[r2SCAN+rVV10] anticotunnite dilithium oxide, nickel replacing lithium (Ni_Li) (3-fold site), 1 in 32: theoretical largest energy gap near the Fermi level = 1.664 eV, theoretical energy separation between the highest filled and lowest empty states = 1.664 eV [experiment: undoped Li2O (Fm-3m): band gap 8.0 eV (single crystal)]
[r²SCAN] RbMgCrF6 (space group P312), Mn substituting for Cr, 1 in 6: theoretical largest energy gap near the Fermi level = 1.707 eV
[rMS-RPBEl] yttrium selenide fluoride (space group P-6m2), arsenic replacing selenium (As_Se), 5.56% As (remark: doubtful: the cells may be in different spin or electronic states, so their differences needn't come from the stated change): theoretical largest energy gap near the Fermi level = 1.241 eV
[r2SCAN+D3(BJ)-ATM] Zn6MgS6Se (space group R3m), neutral antisite selenium on the sulfur sublattice (Se_S) (site 4 of 6), 42-atom cell: theoretical largest energy gap near the Fermi level = 2.243 eV, theoretical energy separation between the highest filled and lowest empty states = 2.243 eV